First-principles data

Fe (space group Im3̄m), under (112)[1̄1̄1] shear, all other stress components relaxed by DFT-PBEsol (remark: not checked against measurements; functionals differ widely for this metal) -> engineering shear strain at peak shear stress 19 %
RuAl (space group Pm3̄m), under (112)[111̄] shear, all other stress components relaxed by DFT-PBEsol (remark: not checked against measurements; in r2SCAN an instability sets in before the peak) -> engineering shear strain at peak shear stress 28 %
Ta (space group Im-3m), in shear on (112) along [11-1], other stresses relaxed by RPBE (remark: not checked against measurements; the structure may change to another form before the highest stress; the functionals may not fail in the same way) -> engineering shear strain at peak shear stress 42 %
La2O3 (space group P-3m1), A-type structure, in shear on (10-11) along [-12-10], other stresses relaxed by DFT-r2SCAN (remark: not checked against measurements; the indices depend on the axes' setting, which may be turned 180° about c from the usual one) -> engineering shear strain at peak shear stress 28 %